1. α-cristobalite SiO2(101) with 4.9 single silanols per nm², reaction O-GeMe3* + H → O-GeMe2* + CH4 (ligand's removal by a hydrogen atom; following O-H* + GeMe4 → O-GeMe3* + CH4; the grafted Ge is bonded to one O of the surface), 1.63 nm² cell: transition-state theory on HSE06-D3(BJ)//r2SCAN+rVV10 (remark: not checked against measurements) log10 of the rate of crossing the barrier in s⁻¹ (from the gas at 1 Torr, per free site, 100 °C) -4.9, log10 of the rate of crossing the barrier in s⁻¹ (from the gas at 1 Torr, per free site, 200 °C) -2.8, log10 of the rate of crossing the barrier in s⁻¹ (from the gas at 1 Torr, per free site, 300 °C) -1.5, log10 of the rate of crossing the barrier in s⁻¹ (from the gas at 1 Torr, per free site, 400 °C) -0.5